DFT results

FeTa₂Se₅ (Cmcm, no. 63) by r2SCAN+rVV10 -> bulk modulus B 36 GPa
Fe₄RhPd (F4̄3m, no. 216) by r²SCAN -> bulk modulus B 187 GPa
La₂CuGaSe₅ (Cmc2₁, no. 36) by r2SCAN+rVV10 -> bulk modulus B 56 GPa
antiperovskite Co₃CuN by r²SCAN -> bulk modulus B 215 GPa